Calculated properties

optB86b-vdW gives Sc2CBr2 (space group R-3m, no. 166) an energy above competing phases of 143 meV/atom.
DFT (r2SCAN) predicts that zinc metaborate (ZnB2O4) (space group I-4, no. 82) has an energy above competing phases of 38 meV/atom.
DFT (r2SCAN) predicts that dinickel silicide (Ni2Si) (space group P-62m, no. 189) has an energy above competing phases of -40 meV/atom and a states at Fermi level of 0.30 per eV per atom.
r2SCAN+rVV10 predicts that potassium acid fluoride (KHF2) (space group Pnnm, no. 58) has an energy above competing phases of 30 meV/atom.
DFT (r2SCAN) predicts that RhTmSi3 (space group Cmmm, no. 65) has an energy above competing phases of 43 meV/atom and a states at Fermi level of 0.36 per eV per atom.
DFT (r2SCAN) predicts that Th3C2NF (space group R-3m, no. 166) has an energy above competing phases of 73 meV/atom.
DFT (PBE) gives SrLaGa (space group Cmcm) an energy above competing phases of 39 meV/atom.
DFT (r2SCAN) predicts that ReMo2Si6 (space group Immm, no. 71) has an energy above competing phases of 48 meV/atom.
DFT (r2SCAN) predicts that NiNb3Si3 (space group Immm, no. 71) has an energy above competing phases of 33 meV/atom and a states at Fermi level of 0.28 per eV per atom.
r2SCAN+rVV10 gives YInF6 (space group Amm2) an energy above competing phases of 55 meV/atom.
r2SCAN+rVV10 predicts that rubidium germanium tribromide (RbGeBr3) (space group Cc, no. 9) has an energy above competing phases of 11 meV/atom.
r2SCAN+rVV10 gives AlAcN2 (space group P2_1/c, no. 14) an energy above competing phases of 24 meV/atom.